{"compound": "AsPSe3", "space_group": "R3m", "method": "an independent-particle absorption spectrum (r²SCAN+rVV10, shifted to HSE06's gap)", "maximum theoretical power conversion efficiency (PCE) of a solar absorber layer 50 nm thick [%]": 18.1, "Δn(589 nm)": 1.682, "n at 589 nm": 5.30, "calculated absorption onset offset E_onset − E_g [eV]": 0.14}
{"compound": "Cs2PdBr4Cl2", "space_group": "No. 139", "method": "an independent-particle absorption spectrum (r²SCAN+rVV10, shifted to HSE06's gap)", "maximum theoretical power conversion efficiency (PCE) of a solar absorber layer 50 nm thick [%]": 8.0, "Δn(589 nm)": 0.659, "n at 589 nm": 2.73, "calculated absorption onset offset E_onset − E_g [eV]": 0.79}
{"compound": "ordered K0.5Na0.5AuH3", "space_group": "No. 119", "method": "r²SCAN with independent particles and HSE06's gap", "maximum theoretical power conversion efficiency (PCE) of a solar absorber layer 50 nm thick [%]": 22.8}